Simulation summary

* isolated Y atom on free-standing monolayer h-BN with a four-atom hole (one N and its 3 neighbours) passivated by one H on each of its 6 rim atoms: rev-vdW-DF2 on r2SCAN+rVV10 geometries (remark: the same calculation in r2SCAN+rVV10 missed its lab check) binding energy (at its deepest site, against the free atom, positive if bound) 0.66 eV, energy relative to the free atom (at the transition state for passing through) 0.10 eV, energy relative to an adatom on the pristine sheet (at its deepest site) -0.09 eV, energy relative to an adatom on the pristine sheet (at the transition state for passing through) 0.67 eV
* one Sn atom on defect-free freestanding single-layer 1T-SnS₂: HSE06+rVV10 on r2SCAN+rVV10 geometries (remark: the same calculation in r2SCAN+rVV10 missed its lab check; may not be converged) binding energy (at its deepest site, against the free atom, positive if bound) 2.28 eV
* single Bi atom on freestanding pristine graphene: HSE06+rVV10 on r2SCAN+rVV10 geometries (remark: the same calculation in r2SCAN+rVV10 missed its lab check) binding energy (at its deepest site, against the free atom, positive if bound) 0.20 eV, energy relative to the free atom (at the transition state for passing through) 14.06 eV
* Y single atom + V_S(top) in free-standing 1H-TaS₂ monolayer: r2SCAN+rVV10 on rev-vdW-DF2 geometries (remark: this method missed its lab check; noisy, as this method makes the sheet falsely magnetic) binding energy (at its deepest site, against the free atom, positive if bound) 5.97 eV, energy relative to the free atom (at the transition state for passing through) -2.56 eV, energy relative to an adatom on the pristine sheet (at its deepest site) 0.55 eV, energy relative to an adatom on the pristine sheet (at the transition state for passing through) 3.96 eV
* Al [Fm3̄m, No. 225], H-S pair, with H interstitial and S substituting off-center for Al,, 108-site supercell, H–S distance 2.52 Å, no shared host neighbors, H coordinated by 3 Al and S by 3 Al: r2SCAN (remark: not checked against measurements; may include binding to the vacancy beside S) binding energy (positive if they attract) 0.415 eV
* one Ni atom on free-standing monolayer GaSe with one Se vacancy in the upper face: HSE06+rVV10 on r2SCAN+rVV10 geometries (remark: the same calculation in r2SCAN+rVV10 missed its lab check) binding energy (at its deepest site, against the free atom, positive if bound) 4.51 eV, energy relative to the free atom (at the transition state for passing through) -2.04 eV
* Cu [Fm3̄m, No. 225], Mg-Cl complex formed by replacing two Cu atoms with one Mg and one Cl, supercell size: 108 sites: r2SCAN (remark: this method missed its lab check on indium's pairs in Cu and Ag) binding energy (of the most stable configuration found, positive if they attract) 0.232 eV
* one Re atom on free-standing single-layer h-BN from which one hexagonal ring of six atoms is removed: HSE06+rVV10 on r2SCAN+rVV10 geometries (remark: the same calculation in r2SCAN+rVV10 missed its lab check; a second code binds it more weakly) binding energy (at its deepest site, against the free atom, positive if bound) 6.17 eV
* one Mo adatom on free-standing monolayer 1H-MoS₂ with two S vacancies, one per face at the closest possible separation, under 4% biaxial tensile strain: RPBE on r2SCAN+rVV10 geometries (remark: the same calculation in r2SCAN+rVV10 missed its lab check) binding energy (at its deepest site, against the free atom, positive if bound) 4.13 eV, energy relative to the free atom (at the transition state for passing through) -2.64 eV, energy relative to an adatom on the pristine sheet (at its deepest site) -3.03 eV, energy relative to an adatom on the pristine sheet (at the transition state for passing through) -1.54 eV
* one Ca atom on free-standing graphene with a four-atom hole (one C and its three neighbours): HSE06+rVV10 on r2SCAN+rVV10 geometries (remark: the same calculation in r2SCAN+rVV10 missed its lab check) binding energy (at its deepest site, against the free atom, positive if bound) 4.14 eV, energy relative to the free atom (at the transition state for passing through) -3.31 eV, energy relative to an adatom on the pristine sheet (at its deepest site) -3.23 eV, energy relative to an adatom on the pristine sheet (at the transition state for passing through) -2.41 eV
* single Cu adatom on a defect-free, free-standing h-BN monolayer: rev-vdW-DF2 on r2SCAN+rVV10 geometries (remark: the same calculation in r2SCAN+rVV10 missed its lab check) binding energy (at its deepest site, against the free atom, positive if bound) 0.35 eV, energy relative to the free atom (at the transition state for passing through) 6.16 eV
* one Cu atom on free-standing monolayer 1H-WSe2 with two neighbouring Se vacancies in the upper face: r2SCAN+rVV10 (remark: this method missed its lab check) binding energy (at its deepest site, against the free atom, positive if bound) 3.38 eV, energy relative to the free atom (at the transition state for passing through) -0.41 eV, energy relative to bulk Cu (at its deepest site) 0.76 eV, energy relative to bulk Cu (at the transition state for passing through) 3.73 eV, energy relative to an adatom on the pristine sheet (at its deepest site) -2.05 eV, energy relative to an adatom on the pristine sheet (at the transition state for passing through) 0.91 eV
* single Ni atom on free-standing ML 1H-MoSe₂ with one empty Se column: RPBE on r2SCAN+rVV10 geometries (remark: the same calculation in r2SCAN+rVV10 missed its lab check) binding energy (at its deepest site, against the free atom, positive if bound) 3.33 eV, energy relative to an adatom on the pristine sheet (at its deepest site) -1.07 eV
* one Al atom on free-standing graphene with a divacancy whose 4 rim atoms are replaced by N: r2SCAN+rVV10 (remark: this method missed its lab check) binding energy (at its deepest site, against the free atom, positive if bound) 8.15 eV, energy relative to bulk Al (at its deepest site) -4.41 eV, energy relative to an adatom on the pristine sheet (at its deepest site) -7.07 eV
* one In atom on a perfect GaSe monolayer without a substrate: RPBE on r2SCAN+rVV10 geometries (remark: the same calculation in r2SCAN+rVV10 missed its lab check) binding energy (at its deepest site, against the free atom, positive if bound) 0.43 eV, energy relative to the free atom (at the transition state for passing through) 2.22 eV
* single Bi atom on suspended single-layer 1T-ZrS₂ with one V_S in the top face: HSE06+rVV10 on r2SCAN+rVV10 geometries (remark: the same calculation in r2SCAN+rVV10 missed its lab check; may not be converged) binding energy (at its deepest site, against the free atom, positive if bound) 2.96 eV, energy relative to the free atom (at the transition state for passing through) 0.81 eV, energy relative to an adatom on the pristine sheet (at its deepest site) -2.40 eV, energy relative to an adatom on the pristine sheet (at the transition state for passing through) 1.37 eV
* Ir on free-standing 1L h-BN with a V_B whose 3 under-coordinated rim atoms are replaced by O: HSE06+rVV10 on r2SCAN+rVV10 geometries (remark: the same calculation in r2SCAN+rVV10 missed its lab check) binding energy (at its deepest site, against the free atom, positive if bound) 1.21 eV, energy relative to the free atom (at the transition state for passing through) 0.56 eV, energy relative to an adatom on the pristine sheet (at its deepest site) -0.31 eV, energy relative to an adatom on the pristine sheet (at the transition state for passing through) 1.46 eV
* Ti adatom on free-standing 1H-WS₂ monolayer with a WS_6 vacancy, one W removed with all six nearest S: r2SCAN+rVV10 (remark: this method missed its lab check; includes a lasting relaxation of the sheet; the empty opening is metastable) binding energy (at its deepest site, against the free atom, positive if bound) 7.21 eV, energy relative to the free atom (at the transition state for passing through) -7.06 eV, energy relative to bulk Ti (at its deepest site) -2.34 eV, energy relative to bulk Ti (at the transition state for passing through) -2.19 eV, energy relative to an adatom on the pristine sheet (at its deepest site) -5.34 eV, energy relative to an adatom on the pristine sheet (at the transition state for passing through) -5.19 eV
* one Li adatom on freestanding perfect 1H-MoS₂ monolayer with the in-plane lattice expanded by 4% biaxially: r2SCAN+rVV10 (remark: this method missed its lab check) binding energy (at its deepest site, against the free atom, positive if bound) 2.53 eV, energy relative to the free atom (at the transition state for passing through) 0.90 eV, energy relative to bulk Li (at its deepest site) -0.91 eV, energy relative to bulk Li (at the transition state for passing through) 2.52 eV
* Ga adatom on free-standing 1H-WSe₂ monolayer with a WSe_6 vacancy, one W removed with all six nearest Se: RPBE on r2SCAN+rVV10 geometries (remark: the same calculation in r2SCAN+rVV10 missed its lab check; the empty opening is metastable) binding energy (at its deepest site, against the free atom, positive if bound) 4.85 eV, energy relative to an adatom on the pristine sheet (at its deepest site) -4.66 eV
* single Zn atom on freestanding pristine monolayer 1H-MoSe₂: RPBE on r2SCAN+rVV10 geometries (remark: the same calculation in r2SCAN+rVV10 missed its lab check) binding energy (at its deepest site, against the free atom, positive if bound) -0.14 eV, energy relative to the free atom (at the transition state for passing through) 4.16 eV
* lone bismuth atom on a free-standing one-layer 1T-TiS₂ membrane with two S vacancies, one in each face and as near each other as possible: RPBE on r2SCAN+rVV10 geometries (remark: the same calculation in r2SCAN+rVV10 missed its lab check; the empty opening is metastable) binding energy (at its deepest site, against the free atom, positive if bound) 1.38 eV, energy relative to the free atom (at the transition state for passing through) 0.18 eV, energy relative to an adatom on the pristine sheet (at its deepest site) -0.37 eV, energy relative to an adatom on the pristine sheet (at the transition state for passing through) 1.18 eV
* one Ir atom on free-standing graphene with a six-atom hole (one ring) whose 6 rim atoms each carry one F: r2SCAN+rVV10 (remark: this method missed its lab check; a lower state that displaces an atom of the sheet isn't counted) binding energy (at its deepest site, against the free atom, positive if bound) 1.91 eV, energy relative to bulk Ir (at its deepest site) 5.68 eV, energy relative to an adatom on the pristine sheet (at its deepest site) -0.72 eV
* single Sc atom on unsupported graphene with a six-carbon pore, one hexagon in size, whose 6 pore-edge atoms are substituted by N: rev-vdW-DF2 on r2SCAN+rVV10 geometries (remark: the same calculation in r2SCAN+rVV10 missed its lab check) binding energy (at its deepest site, against the free atom, positive if bound) 7.38 eV, energy relative to an adatom on the pristine sheet (at its deepest site) -5.83 eV